DFT results

Crystal & Symmetry & System & Functional & Remark & Result \\
\hline
gaseous MoO(OMe)2 & - & name: dimethoxooxomolybdenum & CCSD(T)//ωB97X-D3(BJ) & not checked against measurements & vertical detachment energy of the anion 1.25 eV \\
beta-silicon nitride & - & Al dopant on a Si site, charge 0, spin 1/2, about Cs symmetry, nucleus: N with 3 Si at 1.74 to 1.76 Å, 2.82 Å from the atom with the most spin, mean of 2 alike & PBEsol on HSE06 geometries & - & isotropic hyperfine parameter A_iso of ¹⁴N 4.26 MHz; ¹⁴N anisotropic hyperfine constant b (A∥ = a + 2b) 5.26 MHz; ¹⁴N nuclear quadrupole coupling constant -1.34 MHz; Voronoi atomic spin population ρ 0.101 electrons \\
gaseous AlF(CH3)2 & - & - & HSE06-D3(BJ)//r2SCAN+rVV10 & only r2SCAN+rVV10 has a lab check's verdict & dimerization energy per dimer, negative if bound -1.92 eV \\
F_Si defect 2.6 Å beneath the Si/Ti-terminated (0001) surface of Ti5Si3 & - & F shifts off the site during geometry optimization & BEEF-vdW on rescaled rev-vdW-DF2 geometries & the same calculation in rev-vdW-DF2 missed its lab check on pure metals; reference state: run without spin, though it may be magnetic & energy change on moving the impurity to this site from an equivalent site 5.1 Å below the surface -0.17 eV \\
the aqueous cleavage of the Si-N bond of Si(NH2)2(OH)-NHSiH3 (a cluster model of silicon nitride) by H3PO4 & - & 3 further explicit waters, etchant at 1 mol/L, associative path & ωB97M-V/C-PCM//B3LYP-D4 & this method missed its lab check; the change with temperature is unreliable; probably overstates the barrier, as another protonated group would leave first; ωB97M-V's Si-N barriers are far below those from measured etch rates & base-10 logarithm of the per-bond Eyring rate in s⁻¹ at 80 °C and an etchant concentration of 1 mol L⁻¹ 4.5; base-10 logarithm of the per-bond Eyring rate in s⁻¹ at 160 °C and an etchant concentration of 1 mol L⁻¹ 5.9 \\
β-Ga2O3 & C2/m & Sb migration by the interstitial mechanism, path: the lowest for long-range travel along one line, charge +3 & DFT-HSE06 & a rival form or path lies close; not checked against measurements & lowest principal value of the migration dipole tensor, P_saddle − ⟨P_ground⟩ with the ground state averaged over its orientations (positive when it dilates the lattice) -3.0 eV; ΔP2 (ΔP1 ≤ ΔP2 ≤ ΔP3), principal values of the saddle-point elastic dipole minus the orientation-averaged ground-state dipole, positive = expansive 11.8 eV; max. principal value of the migration dipole tensor, transition state minus orientational average of the ground state (> 0 for expansion) 20.1 eV \\
gas-phase reaction AlI → Al + I & - & - & a collision-limit estimate on CCSD(T)//PBE0-D3(BJ) & not checked against measurements & upper-bound log10 k(p→∞) at 200 °C, with k in s⁻¹ -23.8; upper-bound log10 k(p→∞) at 300 °C, with k in s⁻¹ -17.0; upper-bound log10 k(p→∞) at 400 °C, with k in s⁻¹ -12.3 \\
gas-phase electron–VBr3 collision process yielding the VBr2⁺ fragment ion, a neutral Br atom and 2 free electrons & - & - & ωB97M-V//ωB97X-D3(BJ) & not checked against measurements & thermochemical threshold at 0 K 11.66 eV \\
amorphous InGaZnO_x (In/Ga/Zn molar ratio 1/3/2) & - & O atom (bonded to 2 In, 1 Ga and 1 Zn; 2.62 Å from the defect) at interstitial H (charge -1; as H on metal; nearest metals In at 1.8 Å, Zn at 2.2 Å, Zn at 2.9 Å, Zn at 2.9 Å and Ga at 3.1 Å) & LAK on r2SCAN geometries & such values missed their lab check; a learned potential made the glass; usually not the lowest form at this charge; includes a lasting rearrangement of the glass & ¹⁷O quadrupole coupling C_Q (eQV_zz/h) 2.95 MHz \\
cyclo[C(CH2CH3)(SiI)CHCHCHCH] adsorbed on Ni-terminated δ-Ni2Si(100) (axes b < a < c) & - & - & r2SCAN+rVV10//rev-vdW-DF2 & the same calculation in rev-vdW-DF2 missed its lab check & reaction energy of formation from gaseous CH4, SiH4, HI and H2 4.27 eV \\
SiHMe(OEt)2 adsorbed on bare Cu(111) & - & undissociated, 0.67 molecules/nm² & vdW-DF2 & the same calculation in r2SCAN+rVV10 missed its lab check & E_ads (negative for stable adsorption) -0.63 eV \\
reaction TiCl4(g) + 52/9 [Al(CH3)2Cl]2(g) + 13/2 H2(g) → Al3Ti(s) + 13/9 Al(CH3)3(g) + 52/9 Al(CH3)Cl2(g) + 4/3 AlCl3(g) + 13 CH4(g) & - & - & r2SCAN+rVV10//rev-vdW-DF2 & this method missed its lab check, putting depositions too far uphill & ΔE_rxn (electronic) -0.97 eV; free energy of reaction, ΔGr, at 200 °C and a partial pressure of 1 bar for each gas -5.62 eV; free energy of reaction, ΔGr, at 300 °C and a partial pressure of 1 bar for each gas -6.71 eV; free energy of reaction, ΔGr, at 400 °C and a partial pressure of 1 bar for each gas -7.75 eV \\